| Compound | Space group | Case | Theory | Result |
|---|---|---|---|---|
| BeCN2 | I-4m2 | (001) biaxial strain, ε_∥ = +4.5%, ε_⊥ = 0 | DD-r²SCANH | calculated smallest direct gap 6.645 eV |
| Zn4GaSi | Pmmm | at the lattice parameters of Zn4GaAl | r2SCAN | density of states within about 0.2 eV of the Fermi level 0.291 states/eV per atom; Drude plasma energy (mean over directions) 10.43 eV; resistivity times mean free path, ρλ (mean over directions) 6.913 10⁻¹⁶ Ω m² |
| ZnGa2SiN4 | Pmm2 | - | r2SCAN | density 5.505 g/cm³; mean distance to the nearest neighbour 1.819 Å; lattice constant a 3.101 Å; lattice constant b 6.351 Å; lattice constant c 4.425 Å; mean distance from the Si site to its 4 nearest neighbours 1.781 Å |
| Ga3AlPN3 | Pm | +1.6% axial strain along [100] at fixed cross-section | HISS | calculated smallest direct gap 1.266 eV; energy relative to the unstrained cell 3.593 meV/atom; uniaxial stress, positive in tension 5.562 GPa |
| Se4O9 | R-3 | -2% biaxial strain in the (0001) plane | vdW-DF3-opt1 | energy relative to the unstrained cell 6.311 meV/atom; mean in-plane stress, positive in tension -4.096 GPa |
| SrZnSeO5 | C2/c | on the lattice of SrZnTeO5 | PET-OMat-S (machine-learned potential) | lowest optical phonon at the zone centre (negative if imaginary) -194.8 cm⁻¹ |
| Ti6Ga2C | P4/mmm | - | HISS | density of states within about 0.2 eV of the Fermi level 0.580 states/eV per atom |
| KNaTiF6 | P312 | under biaxial strain of +3% in the (10-10) plane | DD-RSH-CAM | calculated band gap 12.65 eV |
| CaMg5As4 | P-3m1 | - | PBEsol | volume 22.0 Å³/atom |
| YScV2O8 | I-4m2 | - | PBEsol | formation energy -3.04 eV/atom |
| W2Cr3Fe | Amm2 | - | r2SCAN | volume 13.0 Å³/atom |
| Mg3Zn2O5 | I4/mmm | [001], [100] shear strain component = +1.8% | PBEsol | energy relative to the unstrained cell 1.108 meV/atom; shear stress 2.067 GPa |